{"compound": "KMnF6", "space_group": "R-3m, No. 166", "method": "DFT-r2SCAN", "maximum site-projected spin moment [Bohr magnetons]": 2.126}
{"compound": "rubidium hexafluoridobromate(V)", "space_group": "R-3m, No. 166", "method": "TM", "remark": "doubtful: the result may owe much to the strain of another method's geometry", "conduction-band effective mass [m0]": 3.62}
{"compound": "MgRh4Ge6", "space_group": "I-42m, No. 121", "system": "neutral interstitial nitrogen atom, 33-atom host supercell", "method": "optB88-vdW", "near-Fermi-level density of states (DOS, window half-width ≈ 0.4 eV) [states/eV per atom]": 0.238}
{"compound": "stannite Cu2HgSiTe4", "space_group": "I-42m", "system": "(100) surface, 9.1 Å film", "method": "DFT-PBEsol", "specific surface energy [J/m²]": 0.5}
{"compound": "Co4Ag4Cu3Ru", "space_group": "Cm, No. 8", "method": "DFT-PBEsol", "remark": "doubtful: the cell and its end members may not have kept one structure", "mixing energy relative to CoAgCu and CoAgRu in the P2/m structure [meV/atom]": 13.73}
{"compound": "barium cuprate(10-10) surface", "space_group": "P3121, No. 152", "system": "6.5 Å thick", "method": "DFT-HSE06", "IP [eV]": 3.3}
{"compound": "Ti2Ni", "space_group": "Fd-3m, No. 227", "system": "tungsten at the titanium position (6-fold site), substitution level 1/16", "method": "HISS", "near-Fermi-level density of states (DOS, window half-width ≈ 0.4 eV) [states/eV per atom]": 0.461}
{"compound": "rubidium indium molybdate", "space_group": "P-3m1, No. 164", "system": "fluorine at the oxygen position (1-fold site), substitution level 1/24", "method": "DD-PBE0", "remark": "doubtful", "computed width of the largest electronic gap close to E_F [eV]": 4.402}
{"compound": "VPd7(100) surface", "space_group": "I4/mmm, No. 139", "system": "9.7 Å thick", "method": "r2SCAN+rVV10", "remark": "doubtful: it includes the strain energy of another functional's geometry", "specific surface energy [J/m²]": 2.1}
{"compound": "InGeTe3", "space_group": "P-31m, No. 162", "method": "PBEsol+D3(BJ)", "remark": "doubtful: it includes the strain energy of another functional's geometry", "formation energy per atom [eV per atom]": -0.1}
{"compound": "SnZrBr6", "space_group": "R-3, No. 148", "method": "PET-OMat-S (machine-learned potential)", "elastic constant C44 [GPa]": 13.62, "Poisson's ratio from the Hill-averaged bulk and shear moduli": 0.161, "longitudinal sound velocity v_l (polycrystalline) [km/s]": 2.366, "shear sound speed (polycrystalline) [km/s]": 1.504, "Debye temperature (elastic) [K]": 151.3}
{"compound": "Pb4S3Se", "space_group": "Pmmn", "method": "DFT-HSE06", "computed lowest direct band-gap energy E_dir [eV]": 0.846}